First-principles data

| Crystal | Symmetry | System | Theory | Result | measured |
|---|---|---|---|---|---|
| NbAs (niobium arsenide) | I4_1md, No. 109 | - | DFT (PBEsol) | crystal density 8.105 g/cm³; mean nearest-neighbor separation 2.605 Å; a 3.445 Å; unit-cell edge length c 11.59 Å; average distance from the As site to its 6 nearest neighbors 2.610 Å | density = 7.93 g/cm³ (tetragonal), a = 3.452, c = 11.68 Å (NbAs type) |
| 1T-titanium diselenide | - | ε_biax = +0.75% in the (0001) plane | DFT-LDA | softest optical mode frequency at q = 0 (negative if unstable) 143.7 cm⁻¹ | - |
| Be5ZnO6 | Cm, No. 8 | - | DFT-LDA | a 10.16 Å; lattice parameter b 2.729 Å; unit-cell edge length c 6.620 Å; crystal density 3.874 g/cm³; mean nearest-neighbor separation 1.647 Å; conventional unit cell angle β 105.4 ° | - |
| Ta6NbC7 | R-3m | - | SCAN | computed E_gap 0.00 eV | - |
| NiAs-type manganese(II) selenide | - | ε_biax = -1% in the (0001) plane | DFT-LDA | net magnetization 0.00 μ_B/atom | - |
| ordered Hf0.5Zr0.5O2 | P-4m2, No. 115 | ε_biax = -1% in the (001) plane | RPBE | atomic volume 11.6 Å3/atom | - |
| HfZrMo2Si2 | Pmc2_1, No. 26 | - | DFT (r2SCAN) | a 3.505 Å; lattice parameter b 8.196 Å; unit-cell edge length c 6.954 Å; crystal density 8.607 g/cm³; mean nearest-neighbor separation 2.588 Å; minimum first-shell distance around Mo 2.512 Å | - |
| Ba2Sb | I4/mmm | - | WC | density of states within about 0.2 eV of the Fermi energy 0.614 states/eV per atom | - |
| Li2BiNbO6 | R3, No. 146 | +0.5% strain applied along the [0001] axis | DFT (PBEsol) | CBM effective mass 0.74 mₑ | - |
| SrAg5 | P6/mmm, No. 191 | - | AM05 | ΔHf -0.18 eV atom⁻¹ | - |
| Li2Mg4CoAu | R-3m, No. 166 | -2.4% strain applied along the [0001] axis | DFT (PBE) | density of states within about 0.2 eV of the Fermi energy 0.529 states/eV per atom | - |
| Ba2ZrTiO6 | Fm-3m, No. 225 | - | DFT-LDA | CBM effective mass 0.55 mₑ | - |
| InSbSe4 | Cmmm, No. 65 | - | DFT (r2SCAN) | ΔHf -0.15 eV atom⁻¹ | - |
| AlCl3 (aluminum trichloride) | C2/m, No. 12 | +1% strain applied along the [010] axis | PBE+D3(BJ) | elastic strain energy 0.418 meV per atom; tension-positive uniaxial stress 0.656 GPa | - |
| Ti4IrAg3 | P4/mmm, No. 123 | - | SCAN | density of states within about 0.2 eV of the Fermi energy 1.106 states/eV per atom | - |
| TlGaS2 (thallium gallium sulfide) | P-6m2, No. 187 | - | r2SCAN+D3(BJ)-ATM+SOC | ΔHf -0.50 eV atom⁻¹ | - |
| anti-NiAs-type niobium mononitride | - | - | optB86b-vdW | density of states within about 0.2 eV of the Fermi energy 0.198 states/eV per atom; mean Fermi velocity ⟨vF⟩ 4.540 10⁵ m/s | - |
| La2HfN2O2 | P-6m2 | - | DFT (r2SCAN) | CBM effective mass 0.96 mₑ | - |
| TiAl3 (titanium trialuminide) | Imm2, No. 44 | - | DFT (r2SCAN) | density of states within about 0.2 eV of the Fermi energy 0.403 states/eV per atom; mean Fermi velocity ⟨vF⟩ 5.569 10⁵ m/s | - |
| Y3Sc2In3N8 | Pm, No. 6 | - | DFT (PBE) | CBM effective mass 0.25 mₑ | - |
| zinc-blende aluminium phosphide | F-43m, No. 216 | [110], [001] shear strain component = +2.25% | DFT-LDA | computed E_gap 1.31 eV | unstrained AlP (F-43m): band gap = 2.45 eV (300 K) |
| WC-type tungsten mononitride | - | -0.5% strain applied along the [1-100] axis | DFT (r2SCAN) | computed E_gap 0.00 eV | - |
| Mg3Sb2 | P-3m1 | -0.75% biaxial strain in the (0001) plane | DFT (r2SCAN) | softest optical mode frequency at q = 0 (negative if unstable) 78.99 cm⁻¹ | - |
| PbCdSSe | P6_3mc, No. 186 | -1.5% strain applied along the [0001] axis | DFT (PBE) | a 4.198 Å; unit-cell edge length c 15.43 Å; crystal density 6.075 g/cm³; mean nearest-neighbor separation 2.689 Å; minimum first-shell distance around Cd 2.591 Å; longest Cd–neighbour distance in the first coordination sphere 2.696 Å | - |